Computed values

one-shot HSE06 on r²SCAN+rVV10 orbitals and geometries run on slab model of the antipolar orthorhombic Pbca HfO₂ (100) surface (free-standing, 6 cation layers), HF adsorbed on both surfaces at 1 per 26 Å² each, indexed to lattice parameters 10.0, 5.2 and 5.0 Å (remark: not checked against measurements; sensitive to the arrangement of H) finished: IP − IP_bare (each from the bulk valence band edge and averaged over both faces) = 0.43 eV
one-shot HSE06 on r²SCAN+rVV10 orbitals and geometries run on t-ZrO₂ (112) slab in vacuum (P42/nmc, 8 cation layers), NH₃ adsorbed on both surfaces at 1 per 37 Å² each, indexed to lattice parameters 3.6, 3.6 and 5.2 Å (remark: not checked against measurements; it may have no barrier to the lower form; sensitive to the arrangement of H; only metastable) finished: IP − IP_bare (each from the bulk valence band edge and averaged over both faces) = 1.08 eV
one-shot HSE06 on r²SCAN+rVV10 orbitals and geometries run on unsupported 4-cation-layer (101) slab cleaved from ferroelectric o-Hf₀.₅Zr₀.₅O₂ (Pca21), c-axis polarization, alternating hafnium and zirconium planes, uptake of 3 H₂O per face, negative face gaining 1 H⁺ from the positive face, both per 37 Å² cell (remark: not checked against measurements; sensitive to the arrangement of H) finished: IP − IP_bare (each from the bulk valence band edge and averaged over both faces) = -0.15 eV